Simulation summary

bare W(110) surface, reaction HfCp(NMe2)3 → Hf(C5H5)(NMe2)2* + NMe2* (HfCp(NMe2)3 = (cyclopentadienyl)tris(dimethylamido)hafnium) at a full inhibitor layer of isopropanol (bound by iPrOH → C3H7O* + ½ H2; 4.0 per nm²), less one molecule per cell,, cell footprint 1.48 nm² by rev-vdW-DF2//r²SCAN+rVV10 (remark: not checked against measurements; an unconfirmed saddle; the inhibitors move aside, over an unknown barrier) → transition-state level, with the zero of energy at the separated reactants 1.99 eV, ETS − EIS, with the adsorbed state as initial state (IS) 2.62 eV, ΔETS, inhibited minus uninhibited surface, each at its best site 4.37 eV
a-Al2O3 (7.2 OH/nm²), reaction O-H* + MoO2Br2 → O-MoO2Br* + HBr at a full inhibitor layer of (dimethylamino)trimethylsilane (bound by SiMe3(NMe2) + H* → SiC3H9* + C2H7N; 2.7 per nm²), less one molecule per cell,, cell footprint 1.11 nm² by HSE06-D3(BJ)//r²SCAN+rVV10 (remark: not checked against measurements; one patch of a glass that a learned potential made; the slab has a lower form) → transition-state level, with the zero of energy at the separated reactants -0.93 eV, ETS − EIS, with the adsorbed state as initial state (IS) 0.68 eV, ΔETS, inhibited minus uninhibited surface, each at its best site 0.23 eV, reaction energy to the adsorbed products, relative to the separated reactants -1.14 eV, E(separated products) − E(separated reactants) -0.68 eV
methylated amorphous SiO2 as a model for SiOCH, with 2.8 Si–CH3 nm⁻² and 1.4 OH nm⁻², reaction Mo(C6H6)2 → Mo(C6H6)* + C6H6, cell footprint 1.45 nm² by rev-vdW-DF2//r²SCAN+rVV10 (remark: r2SCAN+rVV10 missed its lab check on barriers; a lower path may exist; a structure isn't fully relaxed; from a constrained structure, not a true saddle; one patch of a glass that a learned potential made; the slab may have a lower form) → transition-state level, with the zero of energy at the separated reactants 0.79 eV
bare Ru(0001) surface, reaction HfCl4 → HfCl3* + Cl* at a full inhibitor layer of trichloro(propyl)silane (bound by Si(nPr)Cl3 → SiC3H7Cl* + 2 Cl*; 1.3 per nm²), cell footprint 1.57 nm² by r²SCAN+rVV10 (remark: not checked against measurements; a higher saddle may lie on the way; the inhibitors move aside, over an unknown barrier) → transition-state level, with the zero of energy at the separated reactants -2.11 eV, ETS − EIS, with the adsorbed state as initial state (IS) 0.30 eV, ΔETS, inhibited minus uninhibited surface, each at its best site 0.71 eV